Calculations on a shorted capacitor of tetragonal (P4mm) PbZr0.5Ti0.5O3 (001) between Co-ended CoAl(001) electrodes (17 cation planes thick, ending in (Zr,Ti)O2, ordered alloy, CsCl-type CoAl strained to fit the film, abrupt single-domain model, planes counted from the interface that the polarization points away from) with r²SCAN+rVV10 (remark: not checked against measurements) yield a density of states at the Fermi level in cation plane 13 of 6.6e-05 per eV per cation, a density of states at the Fermi level in cation plane 14 of 0.00029 per eV per cation, a density of states at the Fermi level in cation plane 15 of 0.0033 per eV per cation, a density of states at the Fermi level in cation plane 16 of 0.0076 per eV per cation and a density of states at the Fermi level in cation plane 17 of 0.12 per eV per cation.

With transition-state theory with Eckart tunneling on ωB97M-V//ωB97X-D3(BJ), we obtain for the reaction of ScBr₃ with Si₂Cl₆ to form Sc(SiCl₃)Br₂ and SiBrCl₃ in the gas phase (remark: not checked against measurements) a log10 of the rate constant in cm³ molecule⁻¹ s⁻¹ (100 °C, high-pressure limit) of -26.3, a log10 of the rate constant in cm³ molecule⁻¹ s⁻¹ (200 °C, high-pressure limit) of -24.1, a log10 of the rate constant in cm³ molecule⁻¹ s⁻¹ (300 °C, high-pressure limit) of -22.6 and a log10 of the rate constant in cm³ molecule⁻¹ s⁻¹ (400 °C, high-pressure limit) of -21.5.

With r²SCAN ΔSCF on r²SCAN+rVV10 geometries, we obtain for an O atom (bonded to Mo; accepting an H bond from O) of intact adsorbed MoO2Cl2 on hydroxylated monoclinic HfO2(001), with 7.6 bridging OH per nm² (coverage 0.95 per nm²) (remark: not checked against measurements) a core-level O 1s binding-energy shift (relative to O bonded to Mo in gaseous MoO2Cl2) of -1.85 eV, an initial-state part of the O 1s shift (relative to O bonded to Mo in gaseous MoO2Cl2) of -0.36 eV and a final-state (screening) part of the O 1s shift (relative to O bonded to Mo in gaseous MoO2Cl2) of -1.49 eV.

Calculations on the formation of SiH₂I* and I* from SiH₂I₂* on the Co/Si-terminated CoSi(100) slab with CH₂CHCH₂ preadsorbed at a surface density of 3.4 nm⁻² (supercell area of 1.17 nm²) with optB88-vdW//rev-vdW-DF2 (remark: not checked against measurements; the layer rearranges into a higher form than its reference, and a lower one may exist; it may split as it lands) yield a reaction energy (each species adsorbed separately) of -0.86 eV.

With r²SCAN+rVV10, we obtain for Cl-covered GaN(10-10) at a coverage of 6.1 Cl atoms/nm², starting from the clean surface (0.99 nm² supercell) (remark: a rebuilt layer, which a real surface needn't reach) a mean Bader charge (added Cl bonded to 2 Ga) of -0.59 e and a mean Cl-Ga bond length (added Cl bonded to 2 Ga) of 2.372 Å.

Calculations on an O atom (bonded to 4 In; 2.71 Å from the defect) at two interstitial H from a split H2 (charge 0; as one H on metal and a hydroxyl; the metals nearest to either H are In at 1.8 Å, In at 2.6 Å, In at 2.6 Å, In at 2.6 Å and In at 2.7 Å) in amorphous multicomponent oxide with In, Ga and Zn cations in a mole ratio of 4:1:1 with r²SCAN (remark: such values missed their lab check; a learned potential made the glass) yield a quadrupole coupling C_Q of ¹⁷O of 1.73 MHz and a field-gradient asymmetry η of 0.50.

Calculations on an O atom (bonded to 1 In, 1 Ga and 2 Zn at 1.87 to 2.16 Å) in amorphous multicomponent oxide with In, Ga and Zn cations in a mole ratio of 1:1:4 (pristine structure from quench run 5) with HSE06 on r²SCAN geometries (remark: such values missed their lab check; a learned potential made the glass) yield a quadrupole coupling C_Q of ¹⁷O of -2.45 MHz.

Calculations on an ordered monolayer of the thiol C4H10S (R-SH → RS* + H*, R = butyl, H* on a surface anion) on bare MgO(100) surface (areal density 3.25 nm⁻², 2-molecule supercell) with optB88-vdW on rev-vdW-DF2 geometries (remark: this kind of calculation missed its lab check; such changes were mostly too negative; protons moved, so the layer isn't quite the equation's product) yield a change in work function on coating (the step in the vacuum level, with no band bending) of 0.56 eV.

Calculations on an O atom (bonded to 1 Ga and 2 Zn; 3.85 Å from the defect) at an O vacancy holding two H (charge +2; as one H on metal and a hydroxyl; the missing O was bonded to 2 Ga and 1 Zn; nearest metals Zn at 1.7 Å, Ga at 1.8 Å, Ga at 3.0 Å, Ga at 3.1 Å and Ga at 3.6 Å) in gallium zinc oxide (amorphous, 1 Ga per 1 Zn) with HSE06 on r²SCAN geometries (remark: such values missed their lab check; a learned potential made the glass; includes a lasting rearrangement of the glass) yield a quadrupole coupling C_Q of ¹⁷O of 4.97 MHz.

With r²SCAN + one-dimensional multiphonon theory with HSE06 coupling, we obtain for Hf on Al's site next to a vacancy of N in wurtzite AlN (P63mc) (net spin 1 μB at charge +1 and 2 μB at charge 0) (remark: other routes probably dominate; such values missed their lab check badly, and real capture can be far faster) a direct multiphonon capture cross-section at 300 K (electron capture at charge +1) of 2.9e-21 cm².

Calculations on the band of the symmetric N-C stretch of CH3 bonded to N (one mode per cell) at the reacting site after the step SiMe3(NMe2) → SiMe3* + NMe2* on clean Cu(110) surface (1.1 nm² surface cell) with r²SCAN+rVV10 (remark: such values missed their lab check in r2SCAN+rVV10; the product may have lower forms) yield a harmonic wavenumber of 933 cm-1 and a harmonic wavenumber with D in place of H of 814 cm-1.

With r²SCAN ΔSCF on r²SCAN+rVV10 geometries, we obtain for an O atom (in C11H10Co2O5; bonded to C, and to Ti of the surface; O-C 1.21 Å, O-surface Ti 2.08 Å) of the adsorbed product of the step CCTBA → CO* + C11H10Co2O5* (CCTBA dissociates at its Co-C bond) on bare TiN(100) surface (adsorbed at a surface density of 0.86 × 10¹⁴ per cm²) (remark: not checked against measurements; the product may have lower forms) a core-level O 1s binding-energy shift (relative to O bonded to C in gaseous CCTBA, after adding the adsorbate-free surface's work function) of -4.42 eV, an initial-state part of the O 1s shift (relative to O bonded to C in gaseous CCTBA, after adding the adsorbate-free surface's work function) of -2.33 eV and a final-state (screening) part of the O 1s shift (relative to O bonded to C in gaseous CCTBA, after adding the adsorbate-free surface's work function) of -2.09 eV.

With LAK on r²SCAN geometries, we obtain for hexagonal ZnO (P63mc) with V substituting for 6.25% of the Zn atoms (2.6×10²¹ cm⁻³) (non-SOC calculation, ordered array of neutral impurities, host at its undoped r2SCAN lattice constants) (remark: not checked against measurements) a shift on doping of the lowest level into which the valence band edge splits (majority spin) of -0.619 eV, a spectral weight of the lowest level into which the valence band edge splits (majority spin) of 8 %, a shift on doping of the second-lowest level into which the valence band edge splits (majority spin) of -0.032 eV, a spectral weight of the second-lowest level into which the valence band edge splits (majority spin) of 72 %, a shift on doping of the third-lowest level into which the valence band edge splits (majority spin) of 3.812 eV and a spectral weight of the third-lowest level into which the valence band edge splits (majority spin) of 9 %.

With DD-r²SCAN, we obtain for N on As's site next to a vacancy of As in zinc-blende GaAs (F-43m) (net spin 0 μB at charge +1 and 1 μB at charge 0) (remark: one charge is never the lowest (negative U); such barriers missed their lab check, and real ones can be far lower) a Marcus capture barrier (electron capture at charge +1) of 0.00 eV, a classical capture barrier from the configuration-coordinate curves (hole capture at charge 0) of 0.08 eV and a Marcus capture barrier (hole capture at charge 0) of 0.03 eV.

With r²SCAN+rVV10//rev-vdW-DF2, we obtain for N₂ adsorbate on Al/Cu-terminated θ-phase CuAl₂(101) (remark: the same calculation in rev-vdW-DF2 missed its lab check on binding energies) a harmonic free energy of adsorption at 10 Pa (200 °C) of 0.77 eV, a harmonic free energy of adsorption at 10 Pa (300 °C) of 0.94 eV and a harmonic free energy of adsorption at 10 Pa (400 °C) of 1.10 eV.

Calculations on Ta replacing Zn (TaZn) in ordered Mg₀.₂₅Zn₀.₇₅Se (P-43m) (alloy with an ordered atomic arrangement) with HSE06 yield a distance from the Ta atom to its nearest neighbour, Se (charge 0) of 2.50 Å and a displacement of the Ta atom from the lattice site (charge 0) of 0.39 Å.